Q: What does HISS give for missing O atom with 2 H atoms added, near the boundary of amorphous Al2O3 on amorphous InGaZn4O7 (0.2 Å into the a-Al2O3 from interface 1) (remark: one site in one model; the passivant doesn't stay bonded at the defect; a nearby site is lower; a lower state of another sort isn't counted; its depth differs with its charge; the same calculation in HSE06 missed its lab check)?
A: The ε(+4/+2) − E_VBM, a-InGaZn4O7 is 1.83 eV.

Q: What does TASK give for N_O point defect close to the interface of amorphous HfO2 on amorphous InGaZn4O7 (6.7 Å into the a-InGaZn4O7 from interface 1) (remark: one site in one model; a metastable level in HSE06; the glass itself may hold the carrier; includes a wider rearrangement of the stack; the same calculation in HSE06 missed its lab check)?
A: The ε(+1/0) − E_VBM, a-InGaZn4O7 is 0.76 eV.